| formula | symmetry | functional | formation energy from the elements [eV atom⁻¹] |
|---|---|---|---|
| ZrMn₄Si₂ | P4₂/mnm, tetragonal | r2SCAN | -0.45 |
| Ca₂BiCl | R3̄m, rhombohedral | r2SCAN+rVV10 | -1.61 |